Computed values

- HfTiN2 (P63/mmc), (11-20) surface, 6.1 Å film: mBEEF workfunction 3.51 eV
- Cu2V, (101) thin film, t_film ≈ 10 Å, surface ∥ parent {331}_cubic, outermost Cu → Au: PBEsol workfunction 4.91 eV
- ordered Hf0.8Zr0.2C(110) slab (No. 87), 15.5-Å-thick slab: HSEsol workfunction 3.99 eV
- HgSe(001) slab (No. 59), 12.8-Å-thick slab: PBEsol+D3 workfunction 4.64 eV